First-principles data

Calculations on the substitutional-interstitial Cu-C pair (Cu on the Ru site) in Ru [P6_3/mmc] (supercell size: 96 sites) with PBEsol on rescaled r2SCAN geometries (remark: not checked against measurements) yield a binding energy E_b in the most energetically favorable arrangement identified (positive values indicate attraction) of 0.186 eV.